- NbNiAuAl [P4mm]: r²SCAN reflectance (450 nm) 45 %, reflectance (550 nm) 52 %, reflectance (633 nm) 49 %, reflectance (650 nm) 47 %
- MnCoGe [P-62m]: r²SCAN reflectance (450 nm) 57 %, reflectance (550 nm) 58 %, reflectance (633 nm) 55 %, reflectance (650 nm) 55 %
- La₂Cu [I4/mmm]: r²SCAN reflectance (450 nm) 58 %, reflectance (550 nm) 63 %, reflectance (633 nm) 63 %, reflectance (650 nm) 62 %
- BaPd3In2 [Cmcm]: r²SCAN reflectance (450 nm) 49 %, reflectance (550 nm) 57 %, reflectance (633 nm) 61 %, reflectance (650 nm) 62 %
- semi-Heusler MnCuSb: r²SCAN reflectance (450 nm) 55 %, reflectance (550 nm) 48 %, reflectance (633 nm) 48 %, reflectance (650 nm) 49 %
- B2 YbZn: r²SCAN reflectance (450 nm) 47 %, reflectance (550 nm) 47 %, reflectance (633 nm) 59 %, reflectance (650 nm) 62 %
- Y3Mg4Pd4 [Immm]: r²SCAN reflectance (450 nm) 53 %, reflectance (550 nm) 64 %, reflectance (633 nm) 70 %, reflectance (650 nm) 71 %
- Sr2Au3Ga6 [P-62m]: r²SCAN reflectance (450 nm) 54 %, reflectance (550 nm) 57 %, reflectance (633 nm) 64 %, reflectance (650 nm) 64 %
- CuPd₅Se₈ [F-43m]: r²SCAN reflectance (450 nm) 55 %, reflectance (550 nm) 59 %, reflectance (633 nm) 58 %, reflectance (650 nm) 59 %
- Sr₄ZnFe₃O₁₂ [Im-3m]: r2SCAN+U reflectance (450 nm) 40 %, reflectance (550 nm) 25 %, reflectance (633 nm) 25 %, reflectance (650 nm) 27 %
- La₂YCoBi [P4/mmm]: r2SCAN+rVV10 reflectance (450 nm) 44 %, reflectance (550 nm) 46 %, reflectance (633 nm) 48 %, reflectance (650 nm) 48 %
- LaNiAg [Cmcm]: r²SCAN reflectance (450 nm) 50 %, reflectance (550 nm) 53 %, reflectance (633 nm) 52 %, reflectance (650 nm) 53 %
- Pd₄Au₃Sn₂ [C2/m]: r²SCAN reflectance (450 nm) 47 %, reflectance (550 nm) 51 %, reflectance (633 nm) 59 %, reflectance (650 nm) 61 %
- MgCo₄Ga₁₁ [P2/m]: r²SCAN reflectance (450 nm) 50 %, reflectance (550 nm) 49 %, reflectance (633 nm) 48 %, reflectance (650 nm) 48 %
- CoPtAl₂ [P4/mmm]: r²SCAN reflectance (450 nm) 40 %, reflectance (550 nm) 39 %, reflectance (633 nm) 42 %, reflectance (650 nm) 43 %
- MnCo3C [Pm-3m]: r²SCAN reflectance (450 nm) 51 %, reflectance (550 nm) 55 %, reflectance (633 nm) 51 %, reflectance (650 nm) 49 %
- TiFeZn [I4mm]: r²SCAN reflectance (450 nm) 52 %, reflectance (550 nm) 50 %, reflectance (633 nm) 51 %, reflectance (650 nm) 51 %
- Sr₃In₂Ga₄ [C2/m]: r²SCAN reflectance (450 nm) 42 %, reflectance (550 nm) 41 %, reflectance (633 nm) 53 %, reflectance (650 nm) 53 %
- BaNi₆As₂ [P4/mmm]: r²SCAN reflectance (450 nm) 45 %, reflectance (550 nm) 55 %, reflectance (633 nm) 61 %, reflectance (650 nm) 61 %
- Nb3CP [Cmcm]: r²SCAN reflectance (450 nm) 52 %, reflectance (550 nm) 53 %, reflectance (633 nm) 53 %, reflectance (650 nm) 53 %
- ScNi₂Cu [I4/mmm]: r²SCAN reflectance (450 nm) 56 %, reflectance (550 nm) 58 %, reflectance (633 nm) 60 %, reflectance (650 nm) 61 %
- VFe₄Sn [F-43m]: r²SCAN reflectance (450 nm) 56 %, reflectance (550 nm) 56 %, reflectance (633 nm) 62 %, reflectance (650 nm) 63 %
- Nd2Ni2Al [Immm]: r²SCAN reflectance (450 nm) 54 %, reflectance (550 nm) 60 %, reflectance (633 nm) 58 %, reflectance (650 nm) 58 %
- Sr2SnAs2 [P4/mbm]: r2SCAN+rVV10 reflectance (450 nm) 41 %, reflectance (550 nm) 38 %, reflectance (633 nm) 37 %, reflectance (650 nm) 38 %
- Y2PtGa3 [Cm]: r²SCAN reflectance (450 nm) 44 %, reflectance (550 nm) 50 %, reflectance (633 nm) 56 %, reflectance (650 nm) 56 %
- CaLaRu₂Si₂ [P4mm]: r²SCAN reflectance (450 nm) 38 %, reflectance (550 nm) 49 %, reflectance (633 nm) 51 %, reflectance (650 nm) 49 %
- NiAu₃ [I4/mmm]: r²SCAN reflectance (450 nm) 59 %, reflectance (550 nm) 61 %, reflectance (633 nm) 62 %, reflectance (650 nm) 63 %
- PdGe₄ [Ccce]: r²SCAN reflectance (450 nm) 69 %, reflectance (550 nm) 67 %, reflectance (633 nm) 66 %, reflectance (650 nm) 66 %
- CrRh7 [Fm-3m]: r²SCAN reflectance (450 nm) 73 %, reflectance (550 nm) 79 %, reflectance (633 nm) 81 %, reflectance (650 nm) 81 %
- BaC6 [P63/mmc]: r²SCAN reflectance (450 nm) 44 %, reflectance (550 nm) 55 %, reflectance (633 nm) 61 %, reflectance (650 nm) 61 %
- ZrRuRhZn [Pmmm]: r²SCAN reflectance (450 nm) 51 %, reflectance (550 nm) 52 %, reflectance (633 nm) 47 %, reflectance (650 nm) 46 %
- MgAg₄Au₄ [I4/mmm]: r²SCAN reflectance (450 nm) 53 %, reflectance (550 nm) 81 %, reflectance (633 nm) 89 %, reflectance (650 nm) 90 %